First-principles data

With DFT-r2SCAN, we obtain for BaCaMg2Sn2 in P-3m1 an unscreened plasma frequency of 1.85 eV, a Fermi-surface rms average of v_F of 5.46 ×10⁵ m/s, a ρ_0λ product of 81.4 ×10⁻¹⁶ Ω m², a minimum plasma frequency of 1.80 eV, a ħω_p (max) of 1.87 eV and a resistivity scaling figure of merit ρλ for the best axis of 79.8 ×10⁻¹⁶ Ω m².
Calculations on Ba2Mo3As3 in P-6m2 with DFT-r2SCAN yield an unscreened plasma frequency of 1.73 eV, a Fermi-surface rms average of v_F of 4.84 ×10⁵ m/s, a ρ_0λ product of 82.0 ×10⁻¹⁶ Ω m², a minimum plasma frequency of 0.92 eV, a ħω_p (max) of 2.71 eV and a resistivity scaling figure of merit ρλ for the best axis of 35.7 ×10⁻¹⁶ Ω m².
With r2SCAN+rVV10, we obtain for La2IrBr in R-3m an unscreened plasma frequency of 2.39 eV, a Fermi-surface rms average of v_F of 4.44 ×10⁵ m/s, a ρ_0λ product of 40.4 ×10⁻¹⁶ Ω m², a minimum plasma frequency of 1.08 eV, a ħω_p (max) of 2.83 eV and a resistivity scaling figure of merit ρλ for the best axis of 29.6 ×10⁻¹⁶ Ω m².
Calculations on Ru2AuGa3 in P4/mmm with DFT-r2SCAN yield an unscreened plasma frequency of 5.09 eV, a Fermi-surface rms average of v_F of 7.48 ×10⁵ m/s, a ρ_0λ product of 14.9 ×10⁻¹⁶ Ω m², a minimum plasma frequency of 4.02 eV, a ħω_p (max) of 5.55 eV and a resistivity scaling figure of merit ρλ for the best axis of 12.4 ×10⁻¹⁶ Ω m².
Calculations on TiTa5C4 in C2/m with DFT-r2SCAN yield an unscreened plasma frequency of 3.22 eV, a Fermi-surface rms average of v_F of 4.09 ×10⁵ m/s, a ρ_0λ product of 21.4 ×10⁻¹⁶ Ω m², a minimum plasma frequency of 2.30 eV, a ħω_p (max) of 3.85 eV and a resistivity scaling figure of merit ρλ for the best axis of 15.3 ×10⁻¹⁶ Ω m².
Calculations on Hf2CrFe3 in R-3m with DFT-r2SCAN yield an unscreened plasma frequency of 2.42 eV, a Fermi-surface rms average of v_F of 2.05 ×10⁵ m/s, a ρ_0λ product of 18.9 ×10⁻¹⁶ Ω m², a minimum plasma frequency of 1.65 eV, a ħω_p (max) of 2.73 eV and a resistivity scaling figure of merit ρλ for the best axis of 15.4 ×10⁻¹⁶ Ω m².
With DFT-r2SCAN, we obtain for Y3PdSn3 in C2/m an unscreened plasma frequency of 2.50 eV, a Fermi-surface rms average of v_F of 3.70 ×10⁵ m/s, a ρ_0λ product of 30.4 ×10⁻¹⁶ Ω m², a minimum plasma frequency of 2.22 eV, a ħω_p (max) of 2.93 eV and a resistivity scaling figure of merit ρλ for the best axis of 22.9 ×10⁻¹⁶ Ω m².
With DFT-r2SCAN, we obtain for HfTiNb2C4 in P2/m an unscreened plasma frequency of 5.59 eV, a Fermi-surface rms average of v_F of 6.66 ×10⁵ m/s, a ρ_0λ product of 10.8 ×10⁻¹⁶ Ω m², a minimum plasma frequency of 5.47 eV, a ħω_p (max) of 5.67 eV and a resistivity scaling figure of merit ρλ for the best axis of 10.5 ×10⁻¹⁶ Ω m².
Calculations on YMgPt4Al2 in R-3m with DFT-r2SCAN yield an unscreened plasma frequency of 5.11 eV, a Fermi-surface rms average of v_F of 6.31 ×10⁵ m/s, a ρ_0λ product of 13.5 ×10⁻¹⁶ Ω m², a minimum plasma frequency of 3.72 eV, a ħω_p (max) of 5.68 eV and a resistivity scaling figure of merit ρλ for the best axis of 10.8 ×10⁻¹⁶ Ω m².
With DFT-r2SCAN, we obtain for ScCu2Ga2 in Immm an unscreened plasma frequency of 5.30 eV, a Fermi-surface rms average of v_F of 7.10 ×10⁵ m/s, a ρ_0λ product of 13.1 ×10⁻¹⁶ Ω m², a minimum plasma frequency of 4.60 eV, a ħω_p (max) of 6.46 eV and a resistivity scaling figure of merit ρλ for the best axis of 9.13 ×10⁻¹⁶ Ω m².
Calculations on YTa2Al4 in I4/mmm with DFT-r2SCAN yield an unscreened plasma frequency of 3.92 eV, a Fermi-surface rms average of v_F of 5.35 ×10⁵ m/s, a ρ_0λ product of 17.8 ×10⁻¹⁶ Ω m², a minimum plasma frequency of 3.70 eV, a ħω_p (max) of 4.31 eV and a resistivity scaling figure of merit ρλ for the best axis of 15.1 ×10⁻¹⁶ Ω m².
Calculations on Sc2Pd2Ag in P4/mbm with DFT-r2SCAN yield an unscreened plasma frequency of 4.15 eV, a Fermi-surface rms average of v_F of 4.08 ×10⁵ m/s, a ρ_0λ product of 13.5 ×10⁻¹⁶ Ω m², a minimum plasma frequency of 4.05 eV, a ħω_p (max) of 4.35 eV and a resistivity scaling figure of merit ρλ for the best axis of 12.6 ×10⁻¹⁶ Ω m².
Calculations on Ag3F5 in C2/m with DFT-r2SCAN yield an unscreened plasma frequency of 0.81 eV, a Fermi-surface rms average of v_F of 1.22 ×10⁵ m/s, a ρ_0λ product of 97.3 ×10⁻¹⁶ Ω m², a minimum plasma frequency of 0.57 eV, a ħω_p (max) of 0.94 eV and a resistivity scaling figure of merit ρλ for the best axis of 72.8 ×10⁻¹⁶ Ω m².
Calculations on NiZn2Ga in P6_3/mmc with DFT-r2SCAN yield an unscreened plasma frequency of 6.26 eV, a Fermi-surface rms average of v_F of 9.32 ×10⁵ m/s, a ρ_0λ product of 12.1 ×10⁻¹⁶ Ω m², a minimum plasma frequency of 4.64 eV, a ħω_p (max) of 6.93 eV and a resistivity scaling figure of merit ρλ for the best axis of 10.3 ×10⁻¹⁶ Ω m².
With r2SCAN+rVV10, we obtain for Ta4Pd3Se16 in C2/m an unscreened plasma frequency of 1.40 eV, a Fermi-surface rms average of v_F of 2.67 ×10⁵ m/s, a ρ_0λ product of 77.5 ×10⁻¹⁶ Ω m², a minimum plasma frequency of 0.57 eV, a ħω_p (max) of 2.05 eV and a resistivity scaling figure of merit ρλ for the best axis of 44.2 ×10⁻¹⁶ Ω m².
With r2SCAN+rVV10, we obtain for Bi10Te3 in R-3m an unscreened plasma frequency of 1.19 eV, a Fermi-surface rms average of v_F of 5.64 ×10⁵ m/s, a ρ_0λ product of 208 ×10⁻¹⁶ Ω m², a minimum plasma frequency of 0.77 eV, a ħω_p (max) of 1.36 eV and a resistivity scaling figure of merit ρλ for the best axis of 164 ×10⁻¹⁶ Ω m².
Calculations on Nb2FeIn in P4/mmm with DFT-r2SCAN yield an unscreened plasma frequency of 3.66 eV, a Fermi-surface rms average of v_F of 4.44 ×10⁵ m/s, a ρ_0λ product of 17.3 ×10⁻¹⁶ Ω m², a minimum plasma frequency of 2.78 eV, a ħω_p (max) of 4.03 eV and a resistivity scaling figure of merit ρλ for the best axis of 14.6 ×10⁻¹⁶ Ω m².
Calculations on Mn3FeRh2As3 in Amm2 with DFT-r2SCAN yield an unscreened plasma frequency of 2.33 eV, a Fermi-surface rms average of v_F of 2.67 ×10⁵ m/s, a ρ_0λ product of 26.0 ×10⁻¹⁶ Ω m², a minimum plasma frequency of 1.94 eV, a ħω_p (max) of 2.89 eV and a resistivity scaling figure of merit ρλ for the best axis of 17.9 ×10⁻¹⁶ Ω m².
With DFT-r2SCAN, we obtain for Ta5Zn in Cmmm an unscreened plasma frequency of 4.61 eV, a Fermi-surface rms average of v_F of 3.82 ×10⁵ m/s, a ρ_0λ product of 9.44 ×10⁻¹⁶ Ω m², a minimum plasma frequency of 3.64 eV, a ħω_p (max) of 5.83 eV and a resistivity scaling figure of merit ρλ for the best axis of 6.12 ×10⁻¹⁶ Ω m².
With DFT-r2SCAN, we obtain for NbNiRuZn in F-43m an unscreened plasma frequency of 3.74 eV, a Fermi-surface rms average of v_F of 3.41 ×10⁵ m/s, a ρ_0λ product of 12.8 ×10⁻¹⁶ Ω m² and a current spin polarisation P of 41 %.
With DFT-r2SCAN, we obtain for Ca3PdPt8 in R3m an unscreened plasma frequency of 4.06 eV, a Fermi-surface rms average of v_F of 5.17 ×10⁵ m/s, a ρ_0λ product of 17.0 ×10⁻¹⁶ Ω m², a minimum plasma frequency of 4.00 eV, a ħω_p (max) of 4.08 eV and a resistivity scaling figure of merit ρλ for the best axis of 16.6 ×10⁻¹⁶ Ω m².
Calculations on PdGe4 in P4/nbm with r2SCAN+rVV10 yield an unscreened plasma frequency of 6.08 eV, a Fermi-surface rms average of v_F of 8.54 ×10⁵ m/s, a ρ_0λ product of 12.1 ×10⁻¹⁶ Ω m², a minimum plasma frequency of 5.82 eV, a ħω_p (max) of 6.21 eV and a resistivity scaling figure of merit ρλ for the best axis of 11.9 ×10⁻¹⁶ Ω m².
Calculations on MoRh4 in I4/m with DFT-r2SCAN yield an unscreened plasma frequency of 5.39 eV, a Fermi-surface rms average of v_F of 3.77 ×10⁵ m/s, a ρ_0λ product of 7.23 ×10⁻¹⁶ Ω m², a minimum plasma frequency of 5.20 eV, a ħω_p (max) of 5.48 eV and a resistivity scaling figure of merit ρλ for the best axis of 7.17 ×10⁻¹⁶ Ω m².
With DFT-r2SCAN, we obtain for TiNb2Ir3 in Cmmm an unscreened plasma frequency of 5.29 eV, a Fermi-surface rms average of v_F of 4.55 ×10⁵ m/s, a ρ_0λ product of 9.37 ×10⁻¹⁶ Ω m², a minimum plasma frequency of 4.14 eV, a ħω_p (max) of 5.80 eV and a resistivity scaling figure of merit ρλ for the best axis of 7.67 ×10⁻¹⁶ Ω m².
Calculations on CeIrAl in Pnma with DFT-r2SCAN yield an unscreened plasma frequency of 1.68 eV, a Fermi-surface rms average of v_F of 1.49 ×10⁵ m/s, a ρ_0λ product of 30.6 ×10⁻¹⁶ Ω m², a minimum plasma frequency of 1.35 eV, a ħω_p (max) of 1.97 eV and a resistivity scaling figure of merit ρλ for the best axis of 21.0 ×10⁻¹⁶ Ω m².
With r2SCAN+rVV10, we obtain for InSb2Se in Cm an unscreened plasma frequency of 2.64 eV, a Fermi-surface rms average of v_F of 5.73 ×10⁵ m/s, a ρ_0λ product of 44.4 ×10⁻¹⁶ Ω m², a minimum plasma frequency of 2.24 eV, a ħω_p (max) of 3.06 eV and a resistivity scaling figure of merit ρλ for the best axis of 36.2 ×10⁻¹⁶ Ω m².
Calculations on CaPt2SnSb in P21/m with DFT-r2SCAN yield an unscreened plasma frequency of 4.80 eV, a Fermi-surface rms average of v_F of 7.14 ×10⁵ m/s, a ρ_0λ product of 15.9 ×10⁻¹⁶ Ω m², a minimum plasma frequency of 4.00 eV, a ħω_p (max) of 5.23 eV and a resistivity scaling figure of merit ρλ for the best axis of 13.1 ×10⁻¹⁶ Ω m².
With DFT-r2SCAN, we obtain for Mg3ZnIn12 in P4/mmm an unscreened plasma frequency of 7.84 eV, a Fermi-surface rms average of v_F of 12.9 ×10⁵ m/s, a ρ_0λ product of 10.8 ×10⁻¹⁶ Ω m², a minimum plasma frequency of 7.17 eV, a ħω_p (max) of 8.15 eV and a resistivity scaling figure of merit ρλ for the best axis of 10.1 ×10⁻¹⁶ Ω m².
Calculations on ZrIr2Pd in P4/mmm with DFT-r2SCAN yield an unscreened plasma frequency of 5.60 eV, a Fermi-surface rms average of v_F of 5.58 ×10⁵ m/s, a ρ_0λ product of 9.26 ×10⁻¹⁶ Ω m², a minimum plasma frequency of 4.99 eV, a ħω_p (max) of 5.88 eV and a resistivity scaling figure of merit ρλ for the best axis of 8.51 ×10⁻¹⁶ Ω m².
Calculations on BaSr3Ni in Pmn2_1 with r2SCAN+rVV10 yield an unscreened plasma frequency of 1.67 eV, a Fermi-surface rms average of v_F of 2.72 ×10⁵ m/s, a ρ_0λ product of 53.1 ×10⁻¹⁶ Ω m², a minimum plasma frequency of 1.36 eV, a ħω_p (max) of 2.04 eV and a resistivity scaling figure of merit ρλ for the best axis of 37.2 ×10⁻¹⁶ Ω m².
Calculations on Nb4RhC2 in Cmcm with DFT-r2SCAN yield an unscreened plasma frequency of 3.15 eV, a Fermi-surface rms average of v_F of 3.27 ×10⁵ m/s, a ρ_0λ product of 17.5 ×10⁻¹⁶ Ω m², a minimum plasma frequency of 2.38 eV, a ħω_p (max) of 3.97 eV and a resistivity scaling figure of merit ρλ for the best axis of 12.0 ×10⁻¹⁶ Ω m².
With DFT-r2SCAN, we obtain for Yb4Ru7Sb6 in Im-3m an unscreened plasma frequency of 1.75 eV, a Fermi-surface rms average of v_F of 1.72 ×10⁵ m/s, a ρ_0λ product of 32.9 ×10⁻¹⁶ Ω m² and a current spin polarisation P of 39 %.